N2SiTi3 [No. 194] was studied in r2SCAN, where its net magnetic moment equals 0.00 μB per atom.

Within r2SCAN, LiO2Ti [No. 141] (remark: the magnetic order is undecided) is found to have a net magnetic moment of 0.00 μB per atom.

Within r2SCAN+rVV10, AsF6NO [No. 146] is found to have a net magnetic moment of 0.00 μB per atom.

Ti3CN2 [C2/m] was studied in r2SCAN, where its net magnetic moment equals 0.00 μB per atom.

Be11Cd3Te14 [No. 115] was studied in r2SCAN+rVV10, where its net magnetic moment equals 0.00 μB per atom.

Within HSE06, Li2CdPO3N [Pmn21] is found to have a net magnetic moment of 0.00 μB per atom.

Within r2SCAN, C2TiV [No. 166] is found to have a net magnetic moment of 0.00 μB per atom.

Ge3P4 [P-43m] was studied in HSE06, where its net magnetic moment equals 0.00 μB per atom.

Within r2SCAN, Hf2Co2SnBi [P-4m2] is found to have a net magnetic moment of 0.00 μB per atom.

HfNO3Ta [No. 8] was studied in r2SCAN, where its net magnetic moment equals 0.00 μB per atom.

BaPb [Cmcm] was studied in r2SCAN, where its net magnetic moment equals 0.00 μB per atom.

Al3InTe6 [No. 6] was studied in r2SCAN, where its net magnetic moment equals 0.00 μB per atom.

Within r2SCAN, Bi3CoHf3Ir2 [No. 44] is found to have a net magnetic moment of 0.00 μB per atom.

Within r2SCAN+U, Ruddlesden-Popper MnO4Sr2 is found to have a net magnetic moment of 0.00 μB per atom.

Hf3La4O12 [No. 148] was studied in r2SCAN, where its net magnetic moment equals 0.00 μB per atom.

Within r2SCAN+rVV10, CsScSe2 [No. 166] is found to have a net magnetic moment of 0.00 μB per atom.